First-principles data

When a V_O–S complex near the Si(001)/HfO2 interface (in amorphous HfO2, 0.3 Å from interface 1, where the upper (001) face of Si meets HfO2) is calculated with DFT-HSE06 (remark: one site in one model; the defect moves or rebonds away from this site; a nearby site is lower; includes a wider rearrangement of the stack; not checked against measurements), the passivation reaction energy (negative if exothermic) exchanging atoms with orthorhombic S8 (Fermi level at mid-gap of Si) is -1.79 eV and the passivation reaction energy (negative if exothermic) from H2S, releasing H2, Fermi level at mid-gap of Si is -1.37 eV.

When a Si dangling bond (backed by two C and one N) with added S near the interface of nitrided SiO2 on 4H-SiC(11-20) (0.7 Å into the 4H-SiC from interface 2) is calculated with DFT-HSE06 (remark: one site in one model; the site was built around H, so may be tight; a lower structure may be missing; not checked against measurements), the passivation reaction energy (negative if exothermic) exchanging atoms with orthorhombic S8 (Fermi level at mid-gap of 4H-SiC) is -0.07 eV and the passivation reaction energy (negative if exothermic) from H2S, releasing H2 (Fermi level at mid-gap of 4H-SiC) is 0.35 eV.

When an As vacancy plus S close to the interface between Al2O3 and the cation-terminated (001) face of In0.5Ga0.5As (2.0 Å inside In0.5Ga0.5As from interface 1, the cation-terminated top In0.5Ga0.5As (001) surface capped by Al2O3) is calculated with DFT-HSE06 (remark: one site in one model; includes a wider rearrangement of the stack; not checked against measurements), the passivation reaction energy (negative if exothermic) exchanging atoms with orthorhombic S8 (Fermi level at mid-gap of In0.5Ga0.5As) is -2.24 eV and the passivation reaction energy (negative if exothermic) from H2S, releasing H2 (Fermi level at mid-gap of In0.5Ga0.5As) is -1.81 eV.

When O-deficient site (V_O) with added S close to the a-HfO2/a-SiO2 interface (at a depth of 1.2 Å in amorphous HfO2 from interface 1) is calculated with DFT-HSE06 (remark: one site in one model; a nearby site is lower; a lower state of another sort isn't counted; a lower structure may be missing; includes a wider rearrangement of the stack; not checked against measurements), the energy of the passivation reaction exchanging atoms with orthorhombic S8 (negative if exothermic), Fermi energy at mid-gap of amorphous HfO2 is -0.96 eV and the E_pass for H2S passivation with H2 evolution, negative if exothermic, EF = midgap of amorphous HfO2 is -0.54 eV.

We ran DFT-r2SCAN on a Si dangling bond plus S, back-bonded to two Si and one O, near the interface of a HfO2/SiO2 stack on Si(001) (distance from interface 1 0.6 Å, within Si, upper (001) face adjoining SiO2) (remark: one site in one model; the site was built around H, so may be tight; a lower structure may be missing; not checked against measurements) and found that its passivation reaction energy (negative if exothermic) exchanging atoms with orthorhombic S8 (Fermi level at mid-gap of Si) is -0.94 eV and its passivation reaction energy (negative if exothermic) from H2S, releasing H2, Fermi level at mid-gap of Si is -0.65 eV.